Relaxed structures from a DFT study of these cases:
- MoCl5 adsorbed on a full inhibitor layer of (dimethylamino)trimethylsilane (bound by SiMe3(NMe2) + H* → SiC3H9* + C2H7N; 2.7 per nm²) on amorphous MoO3 with 4.1 OH per nm² (a model of molybdenum's native oxide)
- the reaction O-H* + MoCl5 → O-MoCl4* + HCl at a full inhibitor layer of (dimethylamino)trimethylsilane (bound by SiMe3(NMe2) + H* → SiC3H9* + C2H7N; 2.7 per nm²) on amorphous MoO3 with 4.1 OH per nm² (a model of molybdenum's native oxide)
- the reaction MoCl5 → MoCl4* + Cl* at a full inhibitor layer of (dimethylamino)trimethylsilane (bound by SiMe3(NMe2) + H* → SiC3H9* + C2H7N; 2.7 per nm²) on amorphous MoO3 with 4.1 OH per nm² (a model of molybdenum's native oxide)
- the reaction O-[C3H9Si]* + MoCl5 → O-MoCl4* + [C3H9Si]Cl at a full inhibitor layer of (dimethylamino)trimethylsilane (bound by SiMe3(NMe2) + H* → SiC3H9* + C2H7N; 2.7 per nm²) on amorphous MoO3 with 4.1 OH per nm² (a model of molybdenum's native oxide)
- MoCl5 adsorbed on a full inhibitor layer of (dimethylamino)trimethylsilane (bound by SiMe3(NMe2) + H* → SiC3H9* + C2H7N; 2.7 per nm²), less one molecule per cell, on amorphous MoO3 with 4.1 OH per nm² (a model of molybdenum's native oxide)
- the reaction O-H* + MoCl5 → O-MoCl4* + HCl at a full inhibitor layer of (dimethylamino)trimethylsilane (bound by SiMe3(NMe2) + H* → SiC3H9* + C2H7N; 2.7 per nm²), less one molecule per cell, on amorphous MoO3 with 4.1 OH per nm² (a model of molybdenum's native oxide)
- the reaction MoCl5 → MoCl4* + Cl* at a full inhibitor layer of (dimethylamino)trimethylsilane (bound by SiMe3(NMe2) + H* → SiC3H9* + C2H7N; 2.7 per nm²), less one molecule per cell, on amorphous MoO3 with 4.1 OH per nm² (a model of molybdenum's native oxide)
- the reaction O-[C3H9Si]* + MoCl5 → O-MoCl4* + [C3H9Si]Cl at a full inhibitor layer of (dimethylamino)trimethylsilane (bound by SiMe3(NMe2) + H* → SiC3H9* + C2H7N; 2.7 per nm²), less one molecule per cell, on amorphous MoO3 with 4.1 OH per nm² (a model of molybdenum's native oxide)

They can include metastable forms and reference structures, such as a clean host or a free molecule. Learned potentials proposed many of the starting structures, and made any amorphous part.

A slab (C9Cl5H30Mo25O75Si3, net moment 1 μB), relaxed in r2SCAN+rVV10 with the first 43 atoms held:
147
Lattice="13 0 0 -6.5 11.2583 0 0 0 30" pbc="T T F"
O -2.151 4.494 6
O -0.95 9.185 7.229
O 8.567 1.091 7.396
Mo -2.117 4.834 7.626
O -1.539 6.527 7.747
O 6.435 5.624 7.984
O 9.152 5.327 8.115
O -0.499 4.087 8.322
O 10.257 3.019 8.43
O 5.813 8.746 8.506
O 2.169 2.164 8.592
O 3.189 4.625 8.637
Mo -1.074 8.255 8.609
O 0.763 7.199 8.722
Mo 8.963 1.84 8.828
O 2.924 8.847 8.979
O 7.749 3.328 9.081
Mo 7.602 5.463 9.164
O -2.623 8.65 9.317
O 4.824 2.537 9.488
Mo 2.947 3.269 9.6
O 0.022 9.267 9.84
O 9.829 0.616 9.915
O -0.38 1.605 9.937
O 7.693 7.056 9.885
Mo 1.635 8.255 9.87
Mo -0.291 3.282 9.985
O -5.095 9.765 10.029
O 7.378 1.193 10.089
Mo 6.277 8.704 10.109
O -2.503 11.09 10.23
Mo 6.331 2.698 10.397
O 1.331 3.843 10.587
O 6.424 4.612 10.554
O -1.199 6.78 10.633
O 5.244 7.024 10.683
O 5.21 9.742 10.908
Mo -3.538 9.984 10.949
O 9.081 5.018 10.977
O -1.529 3.874 11.064
O 2.178 7.141 11.236
O 3.85 4.557 11.278
O 2.118 9.838 11.312
O 3.028 2.063 11.492
Mo 9.007 0.257 11.617
O 9.046 2.461 11.708
Mo 4.915 5.753 11.887
O 5.946 2.434 12.046
O -2.695 8.607 11.989
Mo 9.674 4.039 12.279
Mo -1.497 7.245 12.255
O 7.235 8.281 12.352
O -4.087 10.884 12.362
O 10.31 0.226 12.658
O 7.5 0.511 12.805
O 0.167 7.734 12.781
O -2.138 5.777 12.947
O 0.814 1.918 13.058
O 6.098 5.058 13.07
O 3.923 6.673 13.08
Mo 2.725 1.664 13.156
Mo 1.974 7.067 13.208
O 11.121 3.088 13.446
O 4.528 0.753 13.637
O 8.644 4.429 13.628
O 1.485 5.591 13.851
Mo 6.271 1.168 13.974
O 3.215 3.059 13.953
Mo 7.109 8.384 14.083
Mo -0.557 2.242 14.272
O -1.843 8.122 14.511
O 2.191 8.203 14.478
O 5.709 9.348 14.503
O 6.632 2.838 14.594
O 6.988 6.726 14.758
Mo 6.718 4.753 14.918
O -4.456 9.098 14.861
H 2.804 9.571 14.91
O 2.108 0.687 15.003
O 11.912 0.754 15.019
H -2.264 10.747 15.067
O 3.265 10.412 15.209
O 6.6 0.169 15.278
O 0.088 3.263 15.472
H -0.749 4.76 15.676
O 5.293 4.869 15.766
O -1.451 5.423 15.862
O -2.528 10.364 15.925
Mo -2.588 8.292 16.045
H 1.081 6.639 16.139
O 10.206 3.09 16.182
O 7.975 4.684 16.199
O -3.545 6.833 16.217
Mo 4.789 10.327 16.205
Mo -4.459 10.923 16.452
Mo 9.948 4.729 16.559
O 6.804 10.554 16.627
H 1.273 9.852 16.687
O 4.656 8.797 16.877
Cl 5.195 2.01 17.203
C 1.132 6.606 17.225
H 6.585 7.421 17.251
O -1.272 8.123 17.259
O -3.954 9.206 17.432
H 2.188 6.613 17.512
O 10.832 0.131 17.587
H 8.499 1.804 17.562
H 0.69 5.666 17.559
C 1.067 9.667 17.74
O 2.389 0.744 17.76
Cl 2.436 3.584 17.84
H -0.96 2.811 17.992
Si 0.259 8.028 18.016
H 7.525 6.218 18.139
H 0.441 10.485 18.102
O 10.06 4.831 18.241
C 7.05 7.197 18.21
H 2.018 9.691 18.282
C 8.757 1.79 18.622
Si -4.747 8.495 18.779
Si 10.473 1.133 18.914
Mo 3.658 2.044 18.947
H 6.241 7.123 18.943
C -1.113 2.328 18.958
H 8.666 2.809 19.004
H 8.022 1.17 19.138
H 6.575 10.3 19.126
H -0.196 1.792 19.216
H -2.864 6.981 19.326
Cl -2.026 11.246 19.612
H -1.269 3.105 19.709
C -5.623 9.843 19.707
C 0.009 7.707 19.825
C -3.448 7.735 19.854
H -0.583 6.81 20.011
H -4.947 10.631 20.041
Cl 5.025 3.41 20.115
H 0.996 7.548 20.269
H -2.776 8.485 20.271
H -0.457 8.547 20.342
H 3.295 10.459 20.316
C 10.467 0.054 20.43
H 6.929 9.391 20.597
Cl 2.156 1.984 20.714
H -3.947 7.228 20.686
H 4.959 10.943 20.69
H 10.099 0.644 21.275

A slab (C9Cl5H30Mo25O75Si3, net moment 1 μB), relaxed in r2SCAN+rVV10 with the first 43 atoms held:
147
Lattice="13 0 0 -6.5 11.2583 0 0 0 30" pbc="T T F"
O -2.151 4.494 6
O -0.95 9.185 7.229
O 8.567 1.091 7.396
Mo -2.117 4.834 7.626
O -1.539 6.527 7.747
O 6.435 5.624 7.984
O 9.152 5.327 8.115
O -0.499 4.087 8.322
O 10.257 3.019 8.43
O 5.813 8.746 8.506
O 2.169 2.164 8.592
O 3.189 4.625 8.637
Mo -1.074 8.255 8.609
O 0.763 7.199 8.722
Mo 8.963 1.84 8.828
O 2.924 8.847 8.979
O 7.749 3.328 9.081
Mo 7.602 5.463 9.164
O -2.623 8.65 9.317
O 4.824 2.537 9.488
Mo 2.947 3.269 9.6
O 0.022 9.267 9.84
O 9.829 0.616 9.915
O -0.38 1.605 9.937
O 7.693 7.056 9.885
Mo 1.635 8.255 9.87
Mo -0.291 3.282 9.985
O -5.095 9.765 10.029
O 7.378 1.193 10.089
Mo 6.277 8.704 10.109
O -2.503 11.09 10.23
Mo 6.331 2.698 10.397
O 1.331 3.843 10.587
O 6.424 4.612 10.554
O -1.199 6.78 10.633
O 5.244 7.024 10.683
O 5.21 9.742 10.908
Mo -3.538 9.984 10.949
O 9.081 5.018 10.977
O -1.529 3.874 11.064
O 2.178 7.141 11.236
O 3.85 4.557 11.278
O 2.118 9.838 11.312
O 3.028 2.063 11.492
Mo 9.008 0.257 11.618
O 9.047 2.461 11.708
Mo 4.915 5.753 11.887
O 5.946 2.434 12.046
O -2.695 8.607 11.989
Mo 9.674 4.039 12.279
Mo -1.497 7.245 12.255
O 7.235 8.282 12.352
O -4.087 10.884 12.362
O 10.31 0.226 12.659
O 7.501 0.511 12.805
O 0.167 7.734 12.781
O -2.138 5.776 12.947
O 0.815 1.919 13.059
O 6.098 5.059 13.069
O 3.923 6.673 13.08
Mo 2.726 1.665 13.156
Mo 1.974 7.068 13.208
O 11.121 3.088 13.446
O 4.528 0.753 13.637
O 8.644 4.429 13.628
O 1.486 5.592 13.852
Mo 6.271 1.168 13.974
O 3.216 3.06 13.953
Mo 7.109 8.385 14.083
Mo -0.556 2.243 14.272
O -1.843 8.122 14.511
O 2.191 8.204 14.477
O 5.709 9.349 14.504
O 6.632 2.838 14.594
O 6.988 6.727 14.757
Mo 6.717 4.754 14.918
O -4.456 9.099 14.861
H 2.804 9.572 14.912
O 2.11 0.687 15.003
O 11.912 0.754 15.019
H -2.263 10.746 15.067
O 3.265 10.411 15.212
O 6.6 0.169 15.278
O 0.088 3.264 15.473
H -0.749 4.76 15.678
O 5.292 4.87 15.766
O -1.451 5.423 15.864
O -2.527 10.364 15.924
Mo -2.588 8.291 16.045
H 1.082 6.643 16.137
O 10.204 3.091 16.182
O 7.974 4.685 16.199
O -3.545 6.833 16.217
Mo 4.791 10.327 16.206
Mo -4.457 10.924 16.452
Mo 9.947 4.73 16.559
O 6.806 10.555 16.627
H 1.273 9.856 16.692
O 4.659 8.797 16.879
Cl 5.199 2.009 17.206
C 1.135 6.609 17.224
H 6.594 7.414 17.245
O -1.272 8.122 17.258
O -3.954 9.206 17.432
H 2.191 6.618 17.509
O 10.836 0.132 17.589
H 8.503 1.809 17.567
H 0.695 5.668 17.557
C 1.065 9.669 17.745
O 2.391 0.745 17.759
Cl 2.439 3.586 17.842
H -0.957 2.816 17.983
Si 0.259 8.028 18.016
H 7.525 6.216 18.146
H 0.436 10.485 18.106
O 10.058 4.831 18.242
C 7.052 7.195 18.209
H 2.014 9.695 18.289
C 8.762 1.789 18.626
Si -4.748 8.495 18.778
Si 10.481 1.137 18.915
Mo 3.66 2.043 18.949
C -1.107 2.335 18.95
H 6.237 7.127 18.936
H 8.667 2.806 19.015
H 8.03 1.163 19.14
H 6.569 10.294 19.123
H -0.189 1.8 19.207
H -2.861 6.986 19.327
Cl -2.026 11.245 19.613
H -1.261 3.113 19.7
C -5.627 9.842 19.704
C 0.007 7.703 19.824
C -3.449 7.736 19.856
H -0.581 6.803 20.008
H -4.954 10.633 20.037
Cl 5.026 3.408 20.119
H 0.994 7.548 20.27
H -2.782 8.487 20.276
H -0.464 8.54 20.342
H 3.33 10.454 20.315
C 10.482 0.063 20.434
H 6.927 9.39 20.595
Cl 2.156 1.984 20.715
H -3.949 7.226 20.685
H 4.979 10.975 20.705
H 10.092 0.647 21.273

A slab (C9Cl5H30Mo25O75Si3, net moment 1 μB), relaxed in r2SCAN+rVV10 with the first 43 atoms held:
147
Lattice="13 0 0 -6.5 11.2583 0 0 0 30" pbc="T T F"
O -2.151 4.494 6
O -0.95 9.185 7.229
O 8.567 1.091 7.396
Mo -2.117 4.834 7.626
O -1.539 6.527 7.747
O 6.435 5.624 7.984
O 9.152 5.327 8.115
O -0.499 4.087 8.322
O 10.257 3.019 8.43
O 5.813 8.746 8.506
O 2.169 2.164 8.592
O 3.189 4.625 8.637
Mo -1.074 8.255 8.609
O 0.763 7.199 8.722
Mo 8.963 1.84 8.828
O 2.924 8.847 8.979
O 7.749 3.328 9.081
Mo 7.602 5.463 9.164
O -2.623 8.65 9.317
O 4.824 2.537 9.488
Mo 2.947 3.269 9.6
O 0.022 9.267 9.84
O 9.829 0.616 9.915
O -0.38 1.605 9.937
O 7.693 7.056 9.885
Mo 1.635 8.255 9.87
Mo -0.291 3.282 9.985
O -5.095 9.765 10.029
O 7.378 1.193 10.089
Mo 6.277 8.704 10.109
O -2.503 11.09 10.23
Mo 6.331 2.698 10.397
O 1.331 3.843 10.587
O 6.424 4.612 10.554
O -1.199 6.78 10.633
O 5.244 7.024 10.683
O 5.21 9.742 10.908
Mo -3.538 9.984 10.949
O 9.081 5.018 10.977
O -1.529 3.874 11.064
O 2.178 7.141 11.236
O 3.85 4.557 11.278
O 2.118 9.838 11.312
O 3.052 2.058 11.466
Mo 9.015 0.255 11.621
O 9.052 2.456 11.708
Mo 4.913 5.754 11.888
O 5.961 2.431 12.049
O -2.7 8.603 11.993
Mo 9.667 4.039 12.281
Mo -1.501 7.241 12.256
O 7.198 8.317 12.385
O -4.081 10.895 12.356
O 10.316 0.211 12.663
O 7.522 0.508 12.831
O 0.157 7.742 12.781
O 0.855 1.995 13.028
O -2.136 5.769 12.954
Mo 2.76 1.681 13.137
O 6.097 5.059 13.072
O 3.932 6.686 13.076
Mo 2.001 7.176 13.21
O 11.11 3.092 13.451
O 4.552 0.745 13.633
O 8.628 4.421 13.625
O 3.283 3.075 13.913
Mo 6.29 1.164 13.993
O 1.544 5.797 14.064
Mo 7.087 8.399 14.119
Mo -0.525 2.281 14.237
O 2.278 8.475 14.285
O -1.872 8.094 14.527
O 6.615 2.837 14.615
O 5.688 9.341 14.589
O 6.989 6.727 14.765
O 2.132 0.702 14.946
Mo 6.713 4.763 14.919
O -4.469 9.102 14.894
H 2.831 9.763 14.928
O 11.993 0.764 14.958
H -2.258 10.736 15.018
O 6.604 0.184 15.32
O 3.283 10.566 15.327
O 0.071 3.3 15.459
H -0.761 4.739 15.804
O 5.286 4.879 15.764
O -2.512 10.38 15.891
O -1.444 5.408 16.04
Mo -2.614 8.296 16.059
O 7.961 4.691 16.208
O 10.162 3.083 16.273
O -3.567 6.843 16.269
Mo 4.841 10.476 16.267
H 1.44 7.067 16.424
Mo -4.409 10.996 16.434
Mo 9.917 4.72 16.649
O 6.856 10.633 16.638
H 1.681 8.791 16.763
O 4.667 8.995 17.032
Cl 2.532 4.03 17.191
C 1.527 7.811 17.219
Cl 5.078 2.014 17.309
H 6.591 7.58 17.25
O -1.299 8.099 17.265
O -3.921 9.297 17.462
O 10.952 0.39 17.589
H 7.966 0.47 17.568
O 2.43 0.908 17.661
H 2.419 7.557 17.798
H 8.359 2.155 17.905
H 7.478 6.382 18.193
C 7.016 7.37 18.23
C 8.329 1.155 18.338
O 9.931 4.809 18.337
Si 0.03 7.8 18.298
H -0.213 5.347 18.387
Mo 3.358 2.532 18.733
Si -4.76 8.644 18.807
H 6.178 7.322 18.932
Si 9.997 0.656 18.976
H 0.134 10.172 18.962
C -0.168 6.152 19.122
H 7.6 1.162 19.154
H 6.675 10.575 19.161
H 3.03 9.491 19.259
H 11.062 2.846 19.382
H -2.933 7.078 19.384
C 0.005 9.223 19.487
H 0.73 5.984 19.728
C -5.55 10.055 19.725
Cl 1.349 2.526 19.813
H -1.035 6.078 19.777
Cl 4.409 4.19 19.852
C -3.511 7.837 19.912
C 3.468 10.283 19.868
C 10.824 1.966 19.982
H -0.93 9.281 20.043
H -4.801 10.788 20.032
Cl 4.167 0.929 20.242
H 0.817 9.119 20.209
H 4.476 9.974 20.15
H 11.741 1.594 20.44
H -2.838 8.56 20.37
H 6.994 9.651 20.635
H -4.049 7.324 20.715
H 10.152 2.288 20.783
H 2.877 10.373 20.783

A slab (C9Cl4H29Mo25O75Si3, net moment 1 μB), relaxed in r2SCAN+rVV10 with the first 43 atoms held:
145
Lattice="13 0 0 -6.5 11.2583 0 0 0 30" pbc="T T F"
O -2.151 4.494 6
O -0.95 9.185 7.229
O 8.567 1.091 7.396
Mo -2.117 4.834 7.626
O -1.539 6.527 7.747
O 6.435 5.624 7.984
O 9.152 5.327 8.115
O -0.499 4.087 8.322
O 10.257 3.019 8.43
O 5.813 8.746 8.506
O 2.169 2.164 8.592
O 3.189 4.625 8.637
Mo -1.074 8.255 8.609
O 0.763 7.199 8.722
Mo 8.963 1.84 8.828
O 2.924 8.847 8.979
O 7.749 3.328 9.081
Mo 7.602 5.463 9.164
O -2.623 8.65 9.317
O 4.824 2.537 9.488
Mo 2.947 3.269 9.6
O 0.022 9.267 9.84
O 9.829 0.616 9.915
O -0.38 1.605 9.937
O 7.693 7.056 9.885
Mo 1.635 8.255 9.87
Mo -0.291 3.282 9.985
O -5.095 9.765 10.029
O 7.378 1.193 10.089
Mo 6.277 8.704 10.109
O -2.503 11.09 10.23
Mo 6.331 2.698 10.397
O 1.331 3.843 10.587
O 6.424 4.612 10.554
O -1.199 6.78 10.633
O 5.244 7.024 10.683
O 5.21 9.742 10.908
Mo -3.538 9.984 10.949
O 9.081 5.018 10.977
O -1.529 3.874 11.064
O 2.178 7.141 11.236
O 3.85 4.557 11.278
O 2.118 9.838 11.312
O 3.017 2.053 11.45
Mo 9.003 0.258 11.624
O 9.048 2.454 11.688
Mo 4.916 5.752 11.888
O -2.694 8.601 11.987
O 5.977 2.455 12.054
Mo 9.666 4.03 12.272
Mo -1.498 7.237 12.259
O 7.251 8.278 12.329
O -4.09 10.887 12.361
O 10.304 0.221 12.668
O 7.512 0.514 12.845
O 0.175 7.729 12.766
O -2.141 5.762 12.946
O 0.799 1.884 13.038
Mo 2.726 1.668 13.116
O 6.088 5.065 13.088
O 3.926 6.684 13.075
Mo 1.98 7.096 13.211
O 11.103 3.052 13.427
O 4.524 0.835 13.578
O 8.612 4.4 13.611
O 3.162 3.096 13.892
O 1.51 5.629 13.891
Mo 6.25 1.171 13.987
Mo 7.134 8.389 14.059
Mo -0.556 2.243 14.256
O -1.784 8.072 14.48
O 2.21 8.254 14.458
O 5.734 9.363 14.481
O 6.57 2.839 14.654
O 7.027 6.738 14.746
O -4.435 9.126 14.811
Mo 6.751 4.763 14.926
O 2.146 0.714 15
H 2.873 9.591 14.978
O 11.951 0.785 15.08
O 6.523 0.199 15.328
O 3.357 10.402 15.312
O 0.109 3.32 15.402
H -0.689 4.817 15.658
O 5.343 4.911 15.811
O -1.341 5.507 15.915
O -2.551 10.264 15.932
Mo -2.468 8.346 16.027
O 10.255 3.231 16.138
O 8.026 4.726 16.18
H 1.288 6.547 16.153
O -3.489 6.89 16.223
Mo 4.927 10.275 16.238
Mo -4.306 10.846 16.359
Mo 10.018 4.864 16.57
O 6.931 10.497 16.572
Cl 2.737 3.498 16.843
O 4.788 8.735 16.887
H 1.279 9.922 16.874
C 1.258 6.497 17.239
O -1.128 8.149 17.229
H 6.627 7.2 17.334
H 8.723 1.782 17.488
H 0.787 5.554 17.525
O -3.972 9.137 17.474
H 2.29 6.498 17.606
O 11.03 0.055 17.672
O 2.539 0.746 17.719
H -0.777 2.812 17.726
C 1.274 9.52 17.888
Si 0.357 7.914 18.016
Cl 5.413 1.01 18.067
H 2.312 9.373 18.201
O 10.117 4.907 18.26
H 7.616 6.098 18.297
C 7.093 7.055 18.308
Mo 3.602 2.251 18.417
C 8.976 1.804 18.549
H 0.828 10.27 18.544
C -0.882 2.411 18.735
Si -4.771 8.446 18.786
Si 10.71 1.209 18.863
H 8.848 2.826 18.91
H 0.038 1.879 18.99
H 6.284 6.985 19.042
H 8.276 1.162 19.086
H 6.381 10.087 19.087
Cl 4.869 3.97 19.25
H -1.004 3.245 19.429
H -2.83 7.071 19.457
C 7.265 9.789 19.649
C 0.018 7.501 19.795
H -5.13 10.679 19.833
H -0.584 6.597 19.896
C -3.446 7.833 19.934
H 0.98 7.317 20.284
H -0.481 8.308 20.333
H -2.803 8.649 20.27
Cl 2.579 1.98 20.393
C 10.747 0.349 20.515
H 3.624 10.709 20.509
H 6.929 9.407 20.618
H 11.754 0.067 20.822
H -3.904 7.378 20.817
H 10.338 1.024 21.272

A slab (C9Cl5H30Mo25O75Si3, net moment 1 μB), relaxed in r2SCAN+rVV10 with the first 43 atoms held:
147
Lattice="13 0 0 -6.5 11.2583 0 0 0 30" pbc="T T F"
O -2.151 4.494 6
O -0.95 9.185 7.229
O 8.567 1.091 7.396
Mo -2.117 4.834 7.626
O -1.539 6.527 7.747
O 6.435 5.624 7.984
O 9.152 5.327 8.115
O -0.499 4.087 8.322
O 10.257 3.019 8.43
O 5.813 8.746 8.506
O 2.169 2.164 8.592
O 3.189 4.625 8.637
Mo -1.074 8.255 8.609
O 0.763 7.199 8.722
Mo 8.963 1.84 8.828
O 2.924 8.847 8.979
O 7.749 3.328 9.081
Mo 7.602 5.463 9.164
O -2.623 8.65 9.317
O 4.824 2.537 9.488
Mo 2.947 3.269 9.6
O 0.022 9.267 9.84
O 9.829 0.616 9.915
O -0.38 1.605 9.937
O 7.693 7.056 9.885
Mo 1.635 8.255 9.87
Mo -0.291 3.282 9.985
O -5.095 9.765 10.029
O 7.378 1.193 10.089
Mo 6.277 8.704 10.109
O -2.503 11.09 10.23
Mo 6.331 2.698 10.397
O 1.331 3.843 10.587
O 6.424 4.612 10.554
O -1.199 6.78 10.633
O 5.244 7.024 10.683
O 5.21 9.742 10.908
Mo -3.538 9.984 10.949
O 9.081 5.018 10.977
O -1.529 3.874 11.064
O 2.178 7.141 11.236
O 3.85 4.557 11.278
O 2.118 9.838 11.312
O 3.014 2.056 11.489
Mo 8.999 0.262 11.622
O 9.042 2.47 11.716
Mo 4.898 5.766 11.869
O 5.955 2.438 12.049
O -2.678 8.615 11.987
Mo 9.661 4.046 12.302
Mo -1.487 7.254 12.255
O 7.344 8.218 12.289
O -4.089 10.888 12.358
O 10.322 0.238 12.635
O 0.195 7.726 12.756
O 7.518 0.516 12.861
O 6.144 5.094 13.013
O -2.15 5.806 12.974
O 0.818 1.993 13.079
O 3.932 6.661 13.084
Mo 2.707 1.684 13.165
Mo 1.961 7.03 13.202
O 11.063 3.102 13.522
O 4.547 0.76 13.644
O 8.604 4.421 13.64
O 1.486 5.527 13.789
O 3.257 3.079 13.923
Mo 6.272 1.202 14.002
Mo 7.256 8.359 14.02
Mo -0.563 2.269 14.314
O -1.673 8.22 14.449
O 5.857 9.34 14.381
O 2.204 8.115 14.51
O 6.566 2.902 14.588
Mo 6.655 4.823 14.821
O 7.141 6.707 14.774
O -4.302 9.051 14.764
H 2.918 9.515 14.85
O 2.104 0.711 14.984
H -2.268 10.852 15.007
O 11.939 0.763 15.069
O 3.406 10.35 15.098
O 6.589 0.293 15.376
O 0.022 3.261 15.538
O 5.204 5.047 15.589
O -2.483 10.45 15.873
H 0.807 6.187 15.998
Mo -2.42 8.378 15.99
O -3.273 6.874 16.15
Mo 4.911 10.212 16.131
H -2.723 5.592 16.275
H 1.351 9.545 16.307
O 9.475 2.095 16.405
O 7.815 4.541 16.36
O -2.482 4.578 16.43
Mo -4.419 10.939 16.451
O 6.858 10.38 16.569
O 4.741 8.63 16.663
Cl 4.399 2.458 16.853
Mo 9.17 3.588 17.084
C 0.938 6.212 17.08
O -1.088 8.185 17.196
H 1.99 5.993 17.284
O -3.783 9.225 17.4
C 1.462 9.305 17.361
H 0.343 5.396 17.496
H 2.515 9.112 17.566
O 4.421 11.127 17.632
O 2.19 0.738 17.743
H 7.645 6.551 17.709
Si 0.457 7.835 17.826
H 6.443 7.824 17.837
H 1.144 10.18 17.93
O 7.33 2.53 17.971
C 7.267 7.34 18.361
Mo 5.792 2.407 18.681
Si -4.339 8.471 18.816
Cl 5.265 0.167 18.881
H -2.557 6.712 18.896
Cl 5.07 4.554 19.071
H 8.711 1.043 19.23
H 0.079 1.074 19.174
Cl 9.601 3.817 19.3
H 6.861 6.861 19.256
Si 4.405 11.14 19.325
C -2.968 7.47 19.563
H 3.992 8.724 19.557
H 5.726 9.027 19.587
H -1.217 2.153 19.672
C 0.409 7.706 19.681
H -5.516 10.503 19.67
C 12.184 1.146 19.795
C 9.203 0.344 19.903
H -2.157 8.115 19.896
C 4.763 9.413 19.91
H 1.445 7.561 20.007
C -4.751 9.818 20.023
H 2.064 10.723 19.996
H -0.171 6.862 20.05
H 0.046 8.622 20.153
H -3.854 10.407 20.231
H -3.366 6.954 20.443
H -0.514 1.032 20.839
H 9.257 0.822 20.884
Cl 6.274 2.329 20.94
H -5.095 9.379 20.964
H 4.744 9.397 21.003

A slab (C9H30Mo24O75Si3), relaxed in r2SCAN+rVV10 with the first 43 atoms held:
141
Lattice="13 0 0 -6.5 11.2583 0 0 0 27.5" pbc="T T F"
O -2.151 4.494 6
O -0.95 9.185 7.229
O 8.567 1.091 7.396
Mo -2.117 4.834 7.626
O -1.539 6.527 7.747
O 6.435 5.624 7.984
O 9.152 5.327 8.115
O -0.499 4.087 8.322
O 10.257 3.019 8.43
O 5.813 8.746 8.506
O 2.169 2.164 8.592
O 3.189 4.625 8.637
Mo -1.074 8.255 8.609
O 0.763 7.199 8.722
Mo 8.963 1.84 8.828
O 2.924 8.847 8.979
O 7.749 3.328 9.081
Mo 7.602 5.463 9.164
O -2.623 8.65 9.317
O 4.824 2.537 9.488
Mo 2.947 3.269 9.6
O 0.022 9.267 9.84
O 9.829 0.616 9.915
O -0.38 1.605 9.937
O 7.693 7.056 9.885
Mo 1.635 8.255 9.87
Mo -0.291 3.282 9.985
O -5.095 9.765 10.029
O 7.378 1.193 10.089
Mo 6.277 8.704 10.109
O -2.503 11.09 10.23
Mo 6.331 2.698 10.397
O 1.331 3.843 10.587
O 6.424 4.612 10.554
O -1.199 6.78 10.633
O 5.244 7.024 10.683
O 5.21 9.742 10.907
Mo -3.538 9.984 10.949
O 9.081 5.018 10.977
O -1.529 3.874 11.064
O 2.178 7.141 11.236
O 3.85 4.557 11.278
O 2.118 9.838 11.312
O 3.052 2.058 11.454
Mo 8.981 0.256 11.603
O 9.043 2.462 11.722
Mo 4.918 5.749 11.884
O 5.961 2.43 12.048
O -2.678 8.622 11.992
Mo 9.679 4.039 12.288
Mo -1.483 7.259 12.25
O 7.194 8.276 12.346
O -4.091 10.901 12.346
O 10.254 0.223 12.705
O 7.504 0.493 12.824
O 0.157 7.739 12.779
O -2.11 5.762 12.95
O 0.867 2.038 13.024
Mo 2.74 1.692 13.129
O 6.115 5.051 13.06
O 3.924 6.63 13.099
Mo 1.963 6.955 13.224
O 11.137 3.158 13.479
O 4.554 0.726 13.613
O 8.673 4.433 13.666
O 1.403 5.445 13.734
O 3.323 3.063 13.906
Mo 6.265 1.175 13.982
Mo 7.1 8.361 14.083
Mo -0.509 2.279 14.269
H 3.497 10.936 14.346
O -1.893 8.045 14.5
O 6.557 2.857 14.604
H -1.656 5.348 14.58
O 2.101 7.974 14.562
O 5.706 9.292 14.573
O 6.991 6.699 14.767
O -4.453 9.062 14.821
O 2.142 0.7 14.908
O 11.978 0.724 14.869
Mo 6.661 4.768 14.924
H -2.266 10.691 14.979
O 3.391 10.488 15.211
O 6.572 0.256 15.351
O 0.109 3.144 15.57
O -1.649 5.3 15.559
O 5.222 4.896 15.746
O -2.508 10.349 15.861
H 0.832 6.147 16.044
Mo -2.643 8.256 16.034
O 9.989 2.952 16.152
O 7.889 4.658 16.248
O -3.645 6.851 16.238
Mo 4.902 10.409 16.27
Mo 9.863 4.624 16.44
H 1.28 9.431 16.353
Mo -4.397 10.996 16.41
O 6.828 10.585 16.6
C 0.917 6.185 17.128
O 4.615 8.965 17.077
O -1.312 8.004 17.227
H 1.978 6.098 17.381
H 6.545 7.613 17.38
O -3.918 9.274 17.425
C 1.21 9.274 17.429
O 10.953 0.36 17.542
H 0.398 5.31 17.524
O 2.395 0.853 17.621
H 8.285 1.333 17.716
H 2.231 9.165 17.804
Si 0.258 7.749 17.856
H 0.762 10.162 17.881
O 10.205 4.822 18.083
H 7.511 6.385 18.201
C 7.053 7.369 18.312
C 8.661 1.653 18.69
H 8.678 2.744 18.703
H -1.228 2.938 18.808
Si -4.677 8.632 18.807
Si 10.354 0.945 19.008
H 6.28 7.301 19.083
H 6.781 10.555 19.178
H -2.892 7 19.323
H 7.958 1.313 19.454
C 11.612 2.18 19.577
C 0.109 7.579 19.702
C -5.418 10.067 19.734
H -0.431 1.698 19.789
C -3.362 7.837 19.842
H 2.975 10.032 19.818
H -0.54 6.752 19.992
H -4.664 10.822 19.966
H 1.108 7.37 20.096
H -2.59 8.548 20.134
H -0.251 8.49 20.182
H 4.683 10.203 20.242
C 3.737 10.738 20.153
H 11.277 2.693 20.482
H 7.167 9.703 20.678
H -3.818 7.442 20.755
H 3.452 11.081 21.151
